Calculated properties

compound; system; theory; remark; result
gaseous CHFCl2; name: dichlorofluoromethane; CCSD(T)//ωB97X-D3(BJ); not checked against measurements; adiabatic electron affinity (the anion is in loosely held pieces) 0.70 eV
gaseous IrMeF; name: fluoro(methyl)iridium; ωB97M-V//ωB97X-D3(BJ); "not checked against measurements; unsure, as CCSD(T) disagrees; includes a large, rough spin-orbit shift; a ground state's spin is unsure"; adiabatic electron affinity (the anion is rearranged) 2.06 eV
gaseous Si(CH2SiMe3)Cl3; name: trichloro(trimethylsilylmethyl)silane; B2GP-PLYP-D3(BJ)//ωB97X-D3(BJ); -; adiabatic electron affinity 0.28 eV
gaseous SiMeCl3; name: trichloro(methyl)silane; B2GP-PLYP-D3(BJ)//ωB97X-D3(BJ); -; adiabatic electron affinity 0.22 eV
gaseous S2; name: disulfur; PBE0-D3(BJ)//ωB97X-D3(BJ); this method's mean absolute error is over its lab check's limit; adiabatic electron affinity 1.59 eV
gaseous SiF3(OSiMe3); name: trifluoro(trimethylsiloxy)silane; PBE0-D3(BJ)//ωB97X-D3(BJ); "not checked against measurements; the ion is at best metastable; a dipole-bound anion wouldn't show in this basis"; adiabatic electron affinity -0.58 eV
gaseous ZnEt2(NH3); name: amminediethylzinc; r2SCAN-D4//ωB97X-D3(BJ); "not checked against measurements; more diffuse functions might bind the anion more; the ion is at best metastable; a dipole-bound anion wouldn't show in this basis"; adiabatic electron affinity (the anion is in loosely held pieces) -0.45 eV
gaseous GaMe3(AsH3); name: (arsine)trimethylgallium; B2GP-PLYP-D3(BJ)//ωB97X-D3(BJ); "not checked against measurements; the ion is at best metastable; a dipole-bound anion wouldn't show in this basis"; adiabatic electron affinity -0.07 eV
gaseous Mo(NCMe); name: (acetonitrile)molybdenum; r2SCAN-D4//ωB97X-D3(BJ); "not checked against measurements; a ground state's spin is unsure"; "adiabatic electron affinity 0.67 eV; anion vertical detachment energy 0.69 eV"
gaseous NtBu; name: tert-butylnitrene; CCSD(T)//ωB97X-D3(BJ); -; adiabatic electron affinity 0.32 eV
gaseous Hf(NHMe)(OMe)3; name: trimethoxo(methylamido)hafnium; ωB97M-V//ωB97X-D3(BJ); "not checked against measurements; the ion is at best metastable"; "adiabatic electron affinity -0.66 eV; anion vertical detachment energy 0.37 eV"
gaseous ZnMe(SiH3); name: methyl(silyl)zinc; CCSD(T)//ωB97X-D3(BJ); "not checked against measurements; the ion is at best metastable"; "adiabatic electron affinity -0.09 eV; anion vertical detachment energy 0.57 eV"
gaseous Si(NH2)(OMe); name: amido(methoxo)silicon; r2SCAN-D4//ωB97X-D3(BJ); "not checked against measurements; more diffuse functions might bind the anion more; the ion is at best metastable"; "adiabatic electron affinity -0.34 eV; anion vertical detachment energy 0.46 eV"
gaseous SiEtF; name: ethylfluorosilicon; ωB97M-V//ωB97X-D3(BJ); -; adiabatic electron affinity 0.34 eV
gaseous HfI(NMe2)3; name: tris(dimethylamido)iodohafnium; PBE0-D3(BJ)//ωB97X-D3(BJ); "not checked against measurements; the ion is at best metastable; a dipole-bound anion wouldn't show in this basis"; adiabatic electron affinity -0.19 eV
gaseous tBu; name: tert-butyl radical; r2SCAN-D4//ωB97X-D3(BJ); "this method's mean absolute error is over its lab check's limit; the ion is at best metastable"; adiabatic electron affinity -0.23 eV
gaseous CHF2CF2CH2F; name: 1,1,2,2,3-pentafluoropropane; ωB97M-V//ωB97X-D3(BJ); "not checked against measurements; the ion is at best metastable"; adiabatic electron affinity (the anion is in loosely held pieces) -0.02 eV
gaseous Zn(iPr)2; name: diisopropylzinc; CCSD(T)//ωB97X-D3(BJ); "not checked against measurements; the ion is at best metastable"; "adiabatic electron affinity -0.36 eV; anion vertical detachment energy 0.32 eV"